Calculated properties

| Crystal | Symmetry | Functional | Result |
|---|---|---|---|
| Sc2O2Se | P-3m1 | r2SCAN+rVV10 | density 4.70 g/cm³; energy above competing phases 11 meV/atom; cohesive energy 6.64 eV/atom |
| SrBi2NiSe5 | Cmcm | r2SCAN | density 6.74 g/cm³; energy above competing phases 60 meV/atom; cohesive energy 3.41 eV/atom |
| K3RuNb2O12B2 | No. 46 | r2SCAN | density 3.99 g/cm³; energy above competing phases 23 meV/atom; cohesive energy 5.80 eV/atom |
| SrTiO2 | P4/nmm | r2SCAN+U | density 4.68 g/cm³; energy above competing phases 91 meV/atom; states at Fermi level 0.16 per eV per atom |
| Pd9Cu3Rb8S16 | No. 10 | r2SCAN+rVV10 | density 4.54 g/cm³; energy above competing phases 28 meV/atom; cohesive energy 3.80 eV/atom |
| CuZr2MoN4 | C2 | r2SCAN | density 6.69 g/cm³; energy above competing phases 87 meV/atom; cohesive energy 6.14 eV/atom; states at Fermi level 0.11 per eV per atom |
| Ca2La4Ni3N6 | I4mm | r2SCAN | density 5.94 g/cm³; energy above competing phases 15 meV/atom; cohesive energy 5.29 eV/atom; states at Fermi level 0.06 per eV per atom |
| BiInHfSe | No. 35 | r2SCAN+rVV10 | density 9.72 g/cm³; energy above competing phases 44 meV/atom; cohesive energy 4.31 eV/atom; states at Fermi level 0.21 per eV per atom |
| Al3BiTe6 | No. 1 | r2SCAN+rVV10 | density 5.34 g/cm³; energy above competing phases 26 meV/atom; cohesive energy 3.32 eV/atom |
| Cu5Ga3 | Pmm2 | PBEsol | density 8.71 g/cm³; energy above competing phases 36 meV/atom; states at Fermi level 0.23 per eV per atom |
| AgCu2Se2 | P21/m | r2SCAN+rVV10 | density 7.04 g/cm³; cohesive energy 3.49 eV/atom; states at Fermi level 0.483 per eV per atom |
| Ba2SmMgN3 | P21/m | r2SCAN+rVV10 | density 5.40 g/cm³; energy above competing phases 59 meV/atom; states at Fermi level 0.03 per eV per atom |